First-principles data

Within r²SCAN, Ni4SiB (Pnma, orthorhombic) is found to have a perceptual lightness L* of 76, a redness (a*) of -1, a b* of 4 and a C* of 4.
SrAu6Ge3 (R3, rhombohedral) was studied in r²SCAN, where its perceptual lightness L* equals 81, its redness (a*) equals 0.00, its b* equals 1 and its C* equals 1.
Within r²SCAN, Mg5Pd3 (P-62m, hexagonal) is found to have a perceptual lightness L* of 82, a redness (a*) of 2, a b* of 1 and a C* of 2.
Within r²SCAN, Ru2ZrSn (P4/mmm, tetragonal) is found to have a perceptual lightness L* of 75, a redness (a*) of 0.00, a b* of 0.00 and a C* of 0.00.